Calculated properties

Q: What does HSE06 on r²SCAN geometries give for an O atom (neighbours Ga at 1.81 Å (which has 4 O), Zn at 1.92 Å (4 O), Zn at 2.04 Å (5 O); 2.57 Å from the defect) at interstitial H (charge 0; as H on metal; nearest metals Zn at 1.7 Å, In at 2.2 Å, Ga at 2.7 Å, Ga at 3.1 Å and Ga at 3.2 Å) in amorphous InGaZnO$_4$ (a-InGaZnO$_4$) (remark: a learned potential made the glass; the structure isn't a minimum in HSE06; this form is never the stable one in HSE06)?
A: The isotropic ¹⁷O hyperfine coupling is -11.6 MHz, the principal ¹⁷O hyperfine value (smallest in size) is 13.5 MHz, the principal ¹⁷O hyperfine value (middle in size) is 13.6 MHz and the principal ¹⁷O hyperfine value (largest in size) is -61.8 MHz.